DFT results

Formula	Symmetry	Functional	G [GPa]	Modulus of elasticity [GPa]
Nb₅Sn₃	I4/mcm	DFT (r2SCAN)	78	201
Co₇PtB	F-43m	DFT (r2SCAN)	89	235
LiCaB₃As	I4/mmm	r2SCAN+rVV10	58	142
PtV₄N₃	P6₃/mmc	DFT (r2SCAN)	129.3	333
Ti₂CrPt	Fm-3m	DFT-PBEsol	78	207
AgZn₂InSe₄	P3m1	r2SCAN+rVV10	20	53
Mn₄Ni₉Al₃B₂	R-3m	DFT (r2SCAN)	71	187
Ti6CN	P-31c	DFT (r2SCAN)	50	136
MgFe₄O₅	P-1	r2SCAN+U	71	187
NbMnAs	Pnma	DFT (r2SCAN)	82	209
BaDyFe4O7	P1	r2SCAN+U+rVV10	35	95
CuMg2GaS4	I-42m	DFT (r2SCAN)	27	71
Ni₃Pa₂O₈	C2/m	r2SCAN+U	40	110
MoO	Pm-3m	DFT (r2SCAN)	102	272
V₄SiO₉	Pc	r2SCAN+U	66	168
Li₄CaSeI₄	P3m1	DFT (r2SCAN)	8	21